Relaxed structures from a DFT study of Ga on In's site at the P core of the 30° Shockley partial in InP (F-43m)

They can include metastable forms and reference structures, such as a clean host or a free molecule. Learned potentials proposed many of the starting structures, and made any amorphous part.

The defect in the dipole's cell (GaIn287P288, charge +2), relaxed in r2SCAN:
576
Lattice="22.3452 -20.4671 0.9988 21.172 20.4671 -0.9253 0 0 16.707" pbc="T T T"
P 13.005 9.773 -0.4
P 27.513 9.783 -0.253
In 15.432 10.618 -0.274
In 29.908 10.646 -0.336
P 15.465 13.186 -0.254
P 17.892 6.388 -0.224
P 25.142 6.376 -0.187
In 20.309 7.228 -0.187
In 27.542 7.232 -0.25
P 20.283 9.783 -0.206
In 22.696 10.63 -0.201
P 22.7 13.186 -0.166
In 17.89 14.035 -0.175
In 25.106 14.037 -0.199
P 22.809 2.967 -0.099
In 17.966 3.837 -0.15
In 25.208 3.823 -0.125
P 17.962 16.598 -0.084
P 25.133 16.592 -0.118
In 20.391 17.467 -0.062
In 22.944 0.416 0.039
In 15.829 0.447 0.055
In 28.001 -2.998 0.246
P 13.466 -0.43 0.243
In 13.537 -2.998 0.308
P 30.526 -7.242 0.397
P 32.967 -3.76 0.376
In 11.176 -6.557 0.484
In 32.945 -6.355 0.489
P 11.227 -4.043 0.5
P 8.739 -7.281 0.621
In 6.352 -3.008 0.736
In 35.417 -3.022 0.807
P 6.422 -0.448 0.886
In 4.082 0.464 0.998
P 42.95 -0.44 1.099
P 35.721 -0.456 1.177
In 40.561 0.432 1.163
P 4.412 3 1.242
In 6.865 3.827 1.304
P 6.923 6.383 1.422
In 35.993 3.939 1.469
P 35.979 6.47 1.539
P 10.071 -0.588 1.645
In 33.556 0.677 1.583
In 9.365 7.183 1.621
P 11.909 2.762 1.742
P 33.571 3.158 1.695
In 31.145 7.29 1.715
P 31.134 9.831 1.737
In 11.794 10.65 1.668
P 14.232 6.345 1.768
P 28.76 6.402 1.838
P 16.647 9.771 1.824
In 26.31 10.637 1.842
In 14.284 3.779 1.853
In 28.794 3.854 1.882
P 21.523 6.379 1.909
In 16.654 7.208 1.855
In 23.931 7.229 1.899
P 23.905 9.784 1.885
In 19.068 10.622 1.881
P 19.091 13.184 1.914
P 26.312 13.192 1.874
In 21.506 14.039 1.932
P 19.183 2.977 1.959
P 26.419 2.968 1.971
In 21.592 3.825 1.977
P 21.567 16.599 2.02
In 23.98 17.466 1.996
P 24.188 -0.441 2.128
P 31.392 -0.435 2.098
Ga 12.207 0.387 2.078
In 19.345 0.429 2.137
In 26.583 0.418 2.105
In 21.95 -16.614 2.241
P 16.948 -0.426 2.183
P 19.535 -17.477 2.283
P 22.008 -14.057 2.329
In 24.427 -13.208 2.338
In 21.998 -6.388 2.339
P 21.933 -3.833 2.265
In 17.103 -2.977 2.296
In 24.344 -2.994 2.279
In 17.221 -13.169 2.383
P 17.205 -10.621 2.418
P 24.448 -10.648 2.371
In 19.617 -9.782 2.37
In 26.87 -9.809 2.419
P 19.586 -7.229 2.354
P 26.862 -7.244 2.39
In 14.752 -6.396 2.442
P 14.71 -3.842 2.401
P 29.252 -3.833 2.37
In 31.681 -2.997 2.427
In 29.286 -6.406 2.467
In 9.98 -3.069 2.481
P 31.728 -10.704 2.566
In 12.375 -9.808 2.562
P 12.357 -7.262 2.606
P 34.16 -7.235 2.606
In 7.54 -6.421 2.715
In 36.595 -6.421 2.823
P 7.576 -3.868 2.772
In 7.867 0.432 2.808
P 36.647 -3.846 2.907
In 39.096 -3.012 3.002
P 2.975 -0.441 3.097
P 39.298 -0.447 3.22
In 0.59 0.437 3.152
In 36.943 0.482 3.295
P 8.142 2.931 3.378
P 37.107 3.022 3.552
In 10.613 3.679 3.737
P 10.594 6.271 3.721
In 34.782 7.279 3.654
In 32.324 3.949 3.804
P 32.363 6.475 3.796
In 13.001 7.195 3.835
P 13.006 9.772 3.776
In 29.922 10.667 3.831
In 27.543 7.248 3.927
P 27.523 9.799 3.922
In 15.429 10.626 3.901
P 15.454 13.196 3.923
P 15.529 2.971 3.976
P 29.99 3.003 3.987
In 17.953 3.816 4.033
P 17.885 6.372 3.955
P 25.146 6.383 3.987
In 20.303 7.222 3.991
P 20.285 9.78 3.97
In 22.698 10.633 3.976
P 22.716 13.193 4.009
In 17.882 14.036 4
In 25.125 14.053 3.976
P 22.811 2.97 4.073
In 25.205 3.83 4.05
P 17.941 16.599 4.091
P 25.194 16.614 4.055
In 20.368 17.462 4.114
P 27.783 -0.454 4.221
P 13.134 -0.385 4.203
P 20.579 -0.437 4.211
In 15.609 0.425 4.199
In 22.97 0.42 4.2
In 30.139 0.468 4.162
P 23.134 -17.474 4.328
In 25.558 -16.614 4.337
In 20.718 -2.989 4.348
In 18.356 -16.6 4.382
P 25.628 -14.058 4.431
In 20.808 -13.196 4.423
P 23.211 -7.238 4.436
In 18.378 -6.389 4.445
P 18.317 -3.837 4.378
P 25.573 -3.843 4.387
In 27.992 -3.008 4.435
In 13.456 -2.941 4.435
P 18.393 -14.045 4.465
In 28.055 -13.218 4.501
P 28.088 -10.655 4.519
P 20.815 -10.639 4.458
In 16.002 -9.789 4.52
In 23.232 -9.796 4.455
P 15.973 -7.24 4.513
In 25.63 -6.404 4.467
P 13.6 -10.652 4.616
In 30.517 -9.822 4.634
P 30.525 -7.243 4.578
P 32.97 -3.771 4.576
In 32.946 -6.367 4.674
In 11.114 -6.35 4.667
P 11.057 -3.762 4.689
P 8.734 -7.251 4.794
In 6.438 -2.994 4.901
In 35.419 -3.01 4.997
P 6.744 -0.437 4.99
In 4.298 0.426 5.13
P 42.864 -0.443 5.272
In 40.48 0.438 5.338
P 35.693 -0.44 5.363
P 4.449 2.98 5.408
In 6.889 3.811 5.464
P 6.935 6.373 5.583
In 35.984 3.934 5.676
P 35.975 6.466 5.739
In 9.373 7.177 5.78
In 11.796 10.65 5.845
In 33.533 0.677 5.886
P 11.845 2.891 5.931
P 33.558 3.161 5.893
P 14.232 6.358 5.949
In 31.137 7.298 5.894
P 31.131 9.837 5.905
In 14.277 3.794 6.039
P 28.752 6.406 6.012
In 16.657 7.214 6.03
P 16.649 9.777 5.996
In 26.305 10.624 6.019
P 19.188 2.974 6.133
P 26.403 2.967 6.145
In 28.776 3.86 6.078
P 21.524 6.374 6.084
In 23.931 7.222 6.077
P 23.9 9.776 6.061
In 19.071 10.625 6.054
P 19.094 13.186 6.083
P 26.297 13.176 6.057
In 21.51 14.043 6.101
In 21.596 3.82 6.154
P 21.573 16.603 6.182
In 23.986 17.478 6.15
P 16.935 -0.43 6.253
P 24.154 -0.448 6.308
P 31.361 -0.449 6.283
In 19.338 0.424 6.261
In 26.539 0.416 6.286
In 21.933 -16.611 6.42
In 17.09 -2.979 6.445
P 19.515 -17.476 6.463
P 21.999 -14.055 6.507
In 24.418 -13.201 6.517
P 24.443 -10.644 6.548
P 19.58 -7.231 6.54
In 21.993 -6.393 6.521
P 14.691 -3.829 6.501
P 21.924 -3.838 6.451
In 24.335 -2.999 6.46
In 12.096 0.394 6.491
In 17.216 -13.171 6.57
P 17.201 -10.623 6.607
In 19.614 -9.784 6.553
In 26.867 -9.809 6.6
P 26.859 -7.246 6.568
In 14.75 -6.386 6.589
In 29.282 -6.41 6.65
P 29.244 -3.838 6.555
In 31.673 -3.007 6.627
P 31.732 -10.709 6.736
In 12.375 -9.814 6.697
P 12.358 -7.27 6.693
P 34.161 -7.236 6.789
In 7.525 -6.45 6.903
In 9.922 -3.099 6.915
In 36.591 -6.406 7.005
P 7.525 -3.905 6.993
P 36.636 -3.832 7.101
In 39.087 -3.006 7.185
P 2.998 -0.427 7.18
In 7.68 0.442 7.228
In 0.602 0.436 7.261
P 39.272 -0.444 7.413
In 36.9 0.465 7.541
P 8.093 2.96 7.581
P 9.933 -0.627 7.726
P 37.097 3.012 7.749
In 34.764 7.307 7.845
In 10.563 3.736 7.949
P 10.578 6.315 7.91
In 32.319 3.958 8.013
P 32.349 6.49 7.969
In 12.998 7.208 8.015
P 13.007 9.783 7.954
In 29.907 10.641 8.009
P 15.557 2.975 8.147
P 17.895 6.388 8.129
In 27.539 7.23 8.114
P 20.284 9.782 8.146
P 27.512 9.78 8.101
In 15.433 10.629 8.075
P 15.464 13.197 8.092
P 29.98 3.002 8.156
In 17.968 3.836 8.204
In 25.205 3.819 8.239
P 25.141 6.372 8.167
In 20.312 7.227 8.167
In 22.697 10.628 8.153
P 22.698 13.184 8.187
In 17.891 14.039 8.172
In 25.104 14.036 8.153
P 25.129 16.59 8.233
In 30.094 0.461 8.33
P 22.806 2.964 8.255
P 17.962 16.601 8.257
In 20.39 17.47 8.284
P 13.508 -0.475 8.446
P 27.737 -0.456 8.38
P 20.525 -0.431 8.388
In 15.851 0.44 8.376
In 22.932 0.412 8.384
P 23.139 -17.477 8.491
In 25.565 -16.617 8.494
In 20.694 -2.982 8.523
In 18.338 -16.605 8.568
P 25.632 -14.061 8.596
P 18.391 -14.05 8.647
In 20.804 -13.199 8.604
P 20.815 -10.644 8.637
In 23.231 -9.8 8.636
P 23.209 -7.244 8.614
In 18.359 -6.38 8.623
In 25.626 -6.407 8.646
P 18.286 -3.824 8.551
P 25.564 -3.849 8.564
In 13.545 -3.027 8.63
In 27.979 -3.004 8.616
In 28.063 -13.231 8.668
P 28.09 -10.665 8.693
In 15.984 -9.772 8.697
P 15.947 -7.218 8.687
P 13.573 -10.612 8.796
In 30.519 -9.828 8.807
P 30.526 -7.249 8.755
In 11.174 -6.562 8.833
P 11.225 -4.049 8.844
P 32.977 -3.769 8.76
In 32.946 -6.358 8.854
P 8.737 -7.286 8.969
In 6.346 -3.008 9.088
In 35.418 -2.936 9.191
P 6.392 -0.446 9.224
In 4.059 0.467 9.339
P 42.939 -0.436 9.432
In 40.545 0.43 9.488
P 35.589 -0.387 9.572
P 4.409 3 9.594
In 6.862 3.828 9.659
P 6.923 6.384 9.776
In 35.925 3.906 9.863
P 35.971 6.45 9.906
P 9.976 -0.636 9.971
In 9.362 7.193 9.975
In 11.796 10.656 10.025
P 11.896 2.921 10.076
P 33.521 3.132 10.053
P 14.246 6.381 10.121
In 31.135 7.306 10.074
P 31.129 9.844 10.087
In 14.305 3.825 10.201
P 28.759 6.391 10.195
In 16.669 7.228 10.206
P 16.654 9.787 10.173
P 23.904 9.779 10.239
In 19.074 10.631 10.232
In 26.309 10.631 10.198
P 26.305 13.184 10.228
P 19.184 2.976 10.314
P 26.421 2.965 10.331
In 21.594 3.822 10.335
In 28.808 3.837 10.278
P 21.525 6.376 10.264
In 23.933 7.224 10.257
P 19.092 13.191 10.263
In 21.508 14.044 10.283
In 23.979 17.469 10.347
P 31.259 -0.463 10.389
P 21.566 16.603 10.369
P 16.941 -0.423 10.531
P 24.156 -0.447 10.482
In 12.247 0.408 10.475
In 19.344 0.427 10.49
In 26.548 0.413 10.468
P 19.526 -17.481 10.633
In 21.94 -16.617 10.591
P 21.917 -3.836 10.618
In 17.098 -2.975 10.648
In 24.329 -2.998 10.634
P 22.006 -14.061 10.682
In 17.204 -13.173 10.745
In 24.425 -13.214 10.692
P 24.444 -10.655 10.724
In 19.609 -9.785 10.725
P 26.852 -7.257 10.744
P 19.576 -7.23 10.708
In 21.989 -6.391 10.694
P 29.226 -3.856 10.728
In 33.498 0.666 10.684
P 17.197 -10.622 10.774
In 26.866 -9.818 10.774
In 14.749 -6.39 10.794
In 29.274 -6.419 10.824
P 14.703 -3.835 10.751
In 9.962 -3.098 10.825
In 31.639 -2.974 10.774
P 31.729 -10.697 10.921
In 12.373 -9.803 10.919
P 12.355 -7.258 10.96
P 34.165 -7.231 10.966
In 7.533 -6.436 11.067
P 7.56 -3.885 11.125
In 36.598 -6.408 11.171
In 7.826 0.427 11.154
P 36.661 -3.842 11.253
In 39.11 -3.011 11.354
P 2.972 -0.439 11.447
In 0.585 0.436 11.493
P 39.361 -0.458 11.564
In 36.978 0.386 11.646
P 8.138 2.925 11.731
P 37.101 2.964 11.903
In 34.775 7.288 12.011
In 10.596 3.716 12.105
P 10.587 6.3 12.086
P 13.007 9.779 12.131
In 32.376 3.998 12.174
P 32.348 6.521 12.155
In 13.002 7.204 12.192
In 29.922 10.667 12.189
P 15.528 2.972 12.326
P 30.04 2.969 12.341
P 17.888 6.377 12.307
P 25.151 6.379 12.344
In 20.306 7.224 12.345
In 27.55 7.243 12.286
P 20.286 9.783 12.323
P 27.524 9.795 12.278
In 15.432 10.627 12.252
In 22.699 10.635 12.33
P 15.459 13.193 12.269
In 25.124 14.054 12.33
P 22.815 2.969 12.432
In 17.952 3.82 12.385
In 25.213 3.824 12.413
P 22.714 13.195 12.363
In 17.885 14.035 12.354
P 17.95 16.596 12.445
P 25.191 16.615 12.409
In 30.121 0.394 12.52
In 20.373 17.462 12.468
P 27.739 -0.458 12.581
P 20.572 -0.434 12.576
In 15.66 0.428 12.587
In 22.967 0.418 12.569
P 23.132 -17.475 12.676
In 18.324 -16.616 12.731
In 25.556 -16.615 12.689
P 25.559 -3.851 12.739
P 18.311 -3.832 12.733
In 20.714 -2.985 12.704
P 13.221 -0.429 12.719
P 18.391 -14.056 12.815
P 25.63 -14.058 12.785
In 20.803 -13.202 12.775
P 20.812 -10.644 12.81
In 23.228 -9.801 12.808
P 23.204 -7.243 12.788
In 18.374 -6.385 12.801
In 25.624 -6.409 12.82
In 13.474 -2.978 12.822
In 27.974 -3.006 12.787
In 28.057 -13.218 12.857
P 28.091 -10.654 12.874
In 16.001 -9.777 12.876
P 15.968 -7.227 12.872
P 30.533 -7.239 12.93
P 32.988 -3.74 12.91
P 13.603 -10.641 12.972
In 30.521 -9.818 12.992
In 11.111 -6.346 13.021
In 32.949 -6.333 13.022
P 11.055 -3.756 13.04
P 8.732 -7.251 13.149
In 6.436 -3 13.256
In 35.458 -2.985 13.351
P 6.742 -0.441 13.353
In 4.294 0.424 13.487
In 33.599 0.659 13.494
P 42.895 -0.445 13.63
In 40.516 0.434 13.687
P 35.844 -0.474 13.781
P 4.447 2.979 13.761
In 6.889 3.808 13.817
P 6.935 6.371 13.941
In 35.963 3.917 14.004
P 35.985 6.458 14.082
P 33.58 3.108 14.225
In 9.371 7.177 14.154
In 11.794 10.654 14.2
P 11.848 2.883 14.285
P 14.232 6.358 14.303
In 31.136 7.31 14.256
P 16.649 9.777 14.35
P 31.13 9.848 14.269
In 14.276 3.794 14.389
In 28.813 3.838 14.403
P 21.524 6.377 14.439
P 28.76 6.394 14.368
In 16.657 7.215 14.382
In 23.933 7.224 14.429
P 23.902 9.779 14.415
In 19.07 10.626 14.409
In 26.307 10.628 14.372
P 19.094 13.187 14.44
P 26.3 13.18 14.411
P 19.187 2.976 14.487
P 26.426 2.968 14.506
In 21.596 3.823 14.507
In 21.51 14.044 14.457
P 21.574 16.604 14.54
In 23.987 17.478 14.508
P 31.496 -0.379 14.6
In 19.344 0.427 14.637
P 16.943 -0.43 14.652
P 24.167 -0.444 14.678
In 26.557 0.417 14.659
P 19.52 -17.477 14.805
In 21.934 -16.611 14.769
P 21.926 -3.835 14.805
In 17.096 -2.98 14.81
In 24.337 -2.996 14.814
P 22.004 -14.055 14.858
In 17.218 -13.172 14.915
In 24.42 -13.2 14.869
P 24.446 -10.642 14.9
In 19.616 -9.783 14.904
P 19.582 -7.229 14.892
P 26.865 -7.241 14.919
In 21.994 -6.39 14.874
P 14.696 -3.827 14.898
P 29.259 -3.826 14.893
In 31.674 -2.921 14.929
In 12.119 0.405 14.932
P 17.205 -10.622 14.957
In 12.374 -9.805 15.049
In 26.87 -9.804 14.952
P 12.357 -7.261 15.049
In 14.751 -6.384 14.961
In 29.289 -6.395 14.994
P 31.731 -10.708 15.099
P 34.162 -7.232 15.136
In 7.529 -6.446 15.259
P 7.534 -3.9 15.348
In 9.933 -3.091 15.276
In 36.599 -6.429 15.357
P 36.663 -3.864 15.444
In 39.104 -3.009 15.541
P 3.01 -0.427 15.548
In 0.612 0.436 15.629
In 7.692 0.442 15.589
P 39.357 -0.455 15.784
In 37 0.465 15.843
P 8.097 2.958 15.936
P 9.953 -0.615 16.107
P 37.123 3.011 16.077
In 34.771 7.311 16.173
In 10.579 3.691 16.327
In 32.359 3.944 16.288
P 10.582 6.281 16.276
P 32.363 6.479 16.323
In 12.995 7.196 16.372
P 15.555 2.977 16.499
P 30.015 3.006 16.512
In 30.19 0.461 16.629
P 27.817 -0.443 16.745
P 23.14 -17.475 16.845
In 25.567 -16.618 16.848
P 20.54 -0.43 16.753
In 18.358 -16.602 16.913
P 18.296 -3.827 16.91
P 25.582 -3.838 16.915
In 20.703 -2.981 16.88
P 25.632 -14.06 16.95
P 18.401 -14.047 16.993
In 20.812 -13.195 16.955
In 28.062 -13.23 17.023
P 28.09 -10.662 17.047
P 20.822 -10.639 16.988
In 15.99 -9.776 17.048
In 23.237 -9.794 16.987
P 15.955 -7.223 17.047
P 23.218 -7.237 16.966
In 18.366 -6.381 16.978
In 25.636 -6.398 16.995
P 13.577 -10.609 17.146
In 30.518 -9.823 17.164
